DFT results

| Compound | Space group | System | Functional | Result |
|---|---|---|---|---|
| Zn6Ga5SbSe16 | P-4, tetragonal | interstitial silver | r2SCAN+rVV10 | volume change on inserting one Ag atom 29.8 Å³; ΔM_tot of the cell on adding one Ag atom 0.86 μ_B |
| Mg2SnSe4 | Cmmm, orthorhombic | interstitial silver | r2SCAN+rVV10 | volume change on inserting one Ag atom 8.3 Å³; ΔM_tot of the cell on adding one Ag atom 0.00 μ_B |
| Cd30SnSe21S11 | Cm | interstitial Ag | r2SCAN meta-GGA | volume change on inserting one Ag atom 28.6 Å³; ΔM_tot of the cell on adding one Ag atom 0.87 μ_B |
| Mg29Ga2Te32 | P-42m | interstitial Ag | r2SCAN+rVV10 | volume change on inserting one Ag atom 25.3 Å³ |